First-principles data

With GGA-PBEsol, we obtain for ordered Ge1.5Si1.5N4 [Pm, no. 6] (+0.75% biaxial strain in the (001) plane) a directionally averaged hole effective mass (harmonic mean) of 1.211 m_e, a strain energy of 1.527 meV atom⁻¹ and a mean biaxial stress (tension positive) of 2.951 GPa.
Calculations on B1 zinc(II) sulfide with PET-OMat-S (machine-learned potential) yield an energy relative to the R3m (form 1) phase of 321.4 meV atom⁻¹.
With GGA-PBE, we obtain for a sheet of WMoS2Te2 (+2% biaxial strain in its plane) a strain energy of 10.32 meV atom⁻¹ and an average in-plane stress (tensile positive) of 2.526 N/m.
Calculations on Al2Mo [Fmmm] with r2SCAN meta-GGA yield an average DOS within approximately ±0.2 eV of the Fermi level of 0.528 states/eV per atom and a mean magnitude of the group velocity on the Fermi surface of 6.512 10⁵ m/s.
With PET-OMat-S (machine-learned potential), we obtain for Ag5CuSn2 [Pm, no. 6] (+2% uniaxial strain along [010]) a mean atomic volume of 18.8 Å³ per atom.
With SevenNet-l3i5 (machine-learned potential), we obtain for CoAsO3 [R3c, no. 161] a mean atomic volume of 12.6 Å³ per atom.
Calculations on PbAlS2F [P4/mmm, no. 123] (+6.75% shear strain between [001] and [100]) with PBE+D3 (remark: doubtful) yield a lowest zone-center optical phonon frequency (negative if imaginary) of -56.18 cm-1.
Calculations on Si2GeO6 [C222, no. 21] (+2.25% biaxial strain in the (001) plane, other dimensions held) with GGA-PBEsol (remark: doubtful) yield a directionally averaged hole effective mass (harmonic mean) of 2.857 m_e and a strain energy of 10.44 meV atom⁻¹.
With PET-OMAD-S (machine-learned potential), we obtain for LaRe3Si2 [P6/mmm, no. 191] (+2% biaxial strain in the (0001) plane) a strain energy of 14.48 meV atom⁻¹ and a mean biaxial stress (tension positive) of 6.521 GPa.
With GGA-PBE, we obtain for FeCoO2 [P4/mmm, no. 123] (remark: not the ground state) a theoretical energy gap of 0.00 eV.
Calculations on AgCuCl2 [R-3m, no. 166] with DFT-LDA yield a theoretical energy gap of 0.00 eV.
Calculations on Pt2Ag2AlAs [P4mm, no. 99] (-0.5% biaxial strain in the (100) plane) with PET-OMat-S (machine-learned potential) yield a mean atomic volume of 17.7 Å³ per atom.
With GGA-PBE, we obtain for ZnSiN2 (zinc silicon nitride) [P3m1, no. 156] (at 6 GPa) a lowest zone-center optical phonon frequency (negative if imaginary) of 160.3 cm-1.
With GGA-PBEsol, we obtain for LaF3 (lanthanum trifluoride) [P-3m1, no. 164] (at 12 GPa) (remark: doubtful) a theoretical energy gap of 6.96 eV. In the lab, LaF3 (P-3c1) at ambient pressure shows a band gap of 10.0 eV (approximate).
With GGA-PBEsol, we obtain for ordered Mg0.5Zn0.5O [P-4m2, no. 115] (-1.2% biaxial strain in the (001) plane) a mean atomic volume of 11.8 Å³ per atom.
With r2SCAN meta-GGA, we obtain for GePb3C3Sn [Pmm2, no. 25] (-2.25% uniaxial strain along [100], other dimensions held) (remark: doubtful) a strain energy of 5.101 meV atom⁻¹.